DFT results

r²SCAN gives titanium monosilicide (TiSi) [I4_1/amd] a first-step H2 uptake by mass of 1.33 %.
r²SCAN predicts that La3RuPb [Cmcm] has a first-step H2 uptake by mass of 0.56 %.
r²SCAN predicts that Sc2GeTe [R-3m] has a first-step H2 uptake by mass of 0.93 %.
r²SCAN predicts that La4Ni2Ru [I-42d] has a first-step H2 uptake by mass of 0.29 %.